Computed values

the aqueous cleavage of the Si-H bond of Si(OSiH3)(SiH3)2-H (a cluster model of silicon's native oxide) by HF2⁻, 3 further explicit waters, etchant at 1 mol/L, associative path by PBE0-D3(BJ)/SMD//B3LYP-D4 (remark: this method missed its lab check; no saddle was found, so a constrained structure stands in for it) => G(TS1) − G(separated reactants) for Si–F formation at 25 °C 88.3 kJ/mol
aqueous cleavage of the Si-O bond of Si(OH)-O at a corner of the cube Si8O12, whose other corners bear H (a cluster model of SiO2) by HF2⁻, 3 additional explicit H₂O, etchant at 1 mol L⁻¹, associative reaction path by ωB97M-V/C-PCM//B3LYP-D4 (remark: this method missed its lab check; in ωB97M-V/SMD it lies below a neighboring minimum, so is no barrier from that side) => G(TS1) − G(separated reactants) for Si–F formation at 25 °C 13.3 kJ/mol